Computed values

Si, complex of arsenic on a lattice site and a single vacancy (As_Si–V_Si), net spin moment: 1 μB for charge 0, 0 μB for charge -1 by HSE06 (remark: the spin is unsure) => transition level above valence band (0/-1) 0.80 eV, transition level below conduction band (0/-1) 0.34 eV
Ta3N5 in Cmcm, interstitial W by DD-RSH-CAM (remark: a lower state may be missing; spin-orbit coupling matters here, and is left out; less sure for a partly filled d or f shell; this method missed its lab check) => transition level above valence band (+4/+2) 1.56 eV, transition level below conduction band (+4/+2) 0.74 eV
beta-Si3N4 in P6_3/m, #176, germanium substitutional on nitrogen (Ge_N), 3-fold Si-coordinated N site, mean distance 1.73 Å, total magnetic moment 1 μB for q = +2 and 0 μB for q = +1 by HSE06 (remark: one charge is never the lowest (negative U)) => transition level above valence band (+2/+1) 0.28 eV, transition level below conduction band (+2/+1) 5.49 eV
wurtzite CdSe in P6_3mc, #186, interstitial silicon atom (Si_i) by HSE06 (remark: a lower state may be missing; the guest may have taken a host atom's site; spin-orbit coupling matters here, and is left out; this method missed its lab check) => transition level above valence band (+4/+2) 0.42 eV, transition level below conduction band (+4/+2) 1.16 eV